First-principles data

HISS gives an As_i center in elemental silicon-I (net spin 0 μB at charge +3 and 1 μB at charge +2) (remark: the same atoms are lower as another defect; it has rearranged away from the named sites; one charge is never the lowest (negative U); such values missed their lab check) an Eem for electron capture at q = +3 (vertical, if radiative) of 0.75 eV and a vertical optical ionization energy, hole to the valence band, initial charge state +3 of 0.67 eV.

HSE06+rVV10 on r2SCAN+rVV10 geometries gives single Au atom on freestanding monolayer 1H-WS2 with one W and three adjacent S atoms removed from the upper face (remark: not checked against measurements; from below, a trap on the path costs more to leave; leaving the opening costs more) a permeation barrier through the sheet from the upper side, relative to the adsorption site where the atom lands of 0.39 eV and a bottom-to-top penetration barrier (Eb) from the as-landed adsorbed state of 0.28 eV.

RPBE//rev-vdW-DF2 gives dissociation of adsorbed CH3CHCHC into adsorbed CH2CHCHC and an adsorbed H atom on Al-terminated γ-TiAl(110) a transition-state energy relative to the adsorbed reactant of 1.46 eV.

transition-state theory on rev-vdW-DF2//r2SCAN+rVV10 predicts that the reaction N-H* + Ru(tmm)(CO)3 → N-Ru(CO)3(tmm·H)* (Ru(tmm)(CO)3 = tricarbonyl(trimethylenemethane)ruthenium) at a full inhibitor layer of trichloro(propyl)silane (bound by Si(nPr)Cl3 + H* → SiC3H7Cl2* + HCl; 2.6 per nm²), less one molecule per cell, on amorphous Si3N4 with 4.3 NH2 and 4.3 NH per nm² (1.16 nm² cell, gas at 10 Pa) (remark: not checked against measurements; from a constrained structure, not a true saddle; its edge-sharing tetrahedra may be unusually reactive; one patch of a glass that a learned potential made; the slab has a lower form; the true top may be higher; with estimated vibrations) has a lg(k/s⁻¹) for the reaction starting from the adsorbed state, 250 °C of -2.8.